{"compound": "antipolar Pbca-ZrO₂ with 6.25% of the host cations replaced by gallium and 1.56% of the oxygen sites left vacant to compensate", "system": "stress-free, Zr₃₀Ga₂O₆₃ SQS supercell, one configuration", "method": "r2SCAN+rVV10", "remark": "not checked against measurements", "energy relative to the polar Pca21 phase [meV per formula unit]": 4.5}
{"compound": "Ti(NMe2)4 adsorbed on bare W(110)", "system": "associative (non-dissociative) adsorption at 0.88 nm⁻²", "method": "r2SCAN+rVV10", "remark": "at best metastable, as a reacted form is lower in r2SCAN+rVV10", "net Bader charge on the adsorbate [e]": -0.54, "work function change on adsorption [eV]": -1.79}
{"compound": "fourth intermediate in the aqueous cleavage of the Si-H bond of Si(SiH3)(NH2)(OH)-H (a cluster model of silicon with nitrogen) by F⁻", "system": "3 further explicit waters, etchant at 1 mol/L, associative path; at this point: with the bond broken and a new group on the center", "method": "B3LYP-D4/C-PCM", "Si-H distance (bond to the leaving group) [Å]": 3.724, "Si-F distance (new bond) [Å]": 1.735, "angle between the new bond and the bond to the leaving group [degrees]": 124}
{"compound": "Si₃₂C₁₆O₄₈H₃₂ model of organosilicate glass (SiCOH) in which one bridge in four is CH₂", "system": "one CH4 molecule, at the bottleneck of a single glass model, ring made of 10 Si, 3 C and 7 O, centered 1.65 Å from the nearest atom of the undeformed glass, closest gas–glass pair H–H at 1.86 Å", "method": "transition-state theory on r2SCAN+rVV10", "remark": "not checked against measurements; the glass is a bond-switching model; uncertain by an order of magnitude or more; a real film may be far more permeable", "log10 of the permeability in mol/(m s Pa) (that cell's, dilute gas, 25 °C)": -39.0, "log10 of the permeability in mol/(m s Pa) (that cell's, dilute gas, 200 °C)": -30.2, "log10 of the permeability in mol/(m s Pa) (that cell's, dilute gas, 400 °C)": -25.6}
{"compound": "monoclinic (P21/c) HfO2 with Ca on 3.12% of the cation sites and compensating vacancies on 1.56% of the O sites", "system": "clamped to the polar phase's (001) plane at +1% biaxial strain, in its own lowest orientation, one quasi-random Hf31CaO63 cell", "method": "r2SCAN+rVV10", "monoclinic angle [degrees]": 99.0, "volume per cation site [Å³]": 34.57, "mean in-plane stress (positive if tensile) [GPa]": 3.3}
{"compound": "gas-phase reaction Si(iBu)(OMe)3 → SiH(OMe)3 + Me2C=CH2", "method": "ωB97M(2)//PBE0-D3(BJ)", "remark": "not checked against measurements", "reaction enthalpy at 298 K [kJ/mol]": 117.9}
{"compound": "hydroxylated monoclinic ZrO₂(-111) facet bearing 4.5 bridging OH groups per square nanometer", "system": "reaction O-H* + Ru(EtCp)(NC4H4) → O-Ru(NC4H4)* + EtCpH (Ru(EtCp)(NC4H4) = (ethylcyclopentadienyl)(pyrrolyl)ruthenium), surface cell area 1.33 nm²", "method": "HSE06-D3(BJ)//r2SCAN+rVV10", "remark": "r2SCAN+rVV10 missed its lab check on barriers; a higher saddle may lie on the way", "activation barrier (from the adsorbed state) [eV]": 2.26, "transition-state energy (relative to the separated reactants) [eV]": 0.39}
{"compound": "F substituting for one Ir atom 2.2 Å beneath the stepped Ir(211) surface", "method": "RPBE on rescaled rev-vdW-DF2 geometries", "remark": "the same calculation in rev-vdW-DF2 missed its lab check on pure metals", "substitution energy (F taken from gaseous HF minus ½ H2, Ir returned to solid Ir) [eV]": 4.03, "segregation energy (from the like site 4.6 Å deep, negative if this site is favored) [eV]": -0.63}